Calculated properties

- Sr2F5 in R3m, (01-12) surface: r2SCAN surface energy 0.4 J m-2
- (14-50)-oriented As3S6Sc surface in R-3: r2SCAN+rVV10 (remark: perhaps lowered by a distortion) surface energy 0.2 J m-2
- (111)-oriented La3O6Y surface in Ia-3: r2SCAN surface energy 0.8 J m-2
- Hg2GeSiSb4 in I-4, (112) surface: r2SCAN+rVV10 surface energy 0.6 J m-2
- GaSnBi in I4mm, (110) surface: r2SCAN+rVV10 surface energy 0.2 J m-2
- (20-21)-oriented AsCZr2 surface in P6_3/mmc: r2SCAN surface energy 1.7 J m-2
- (101)-oriented CdMg2Te3 surface in Cc: r2SCAN surface energy 0.3 J m-2
- TaMn3Ni12 in P4/mmm, (100) surface: r2SCAN surface energy 2.5 J m-2
- (201)-oriented Ge2Hf2Zr surface in P4/mbm: r2SCAN surface energy 1.9 J m-2
- (-112)-oriented CaEuNbO6Tb surface in P-1: r2SCAN surface energy 1.2 J m-2
- (01-15)-oriented LiNbO3-type O3SnZn surface: r2SCAN (remark: may be polar) surface energy 1.6 J m-2
- (105)-oriented Au2InMg7 surface in I4/mmm: r2SCAN+rVV10 surface energy 1.0 J m-2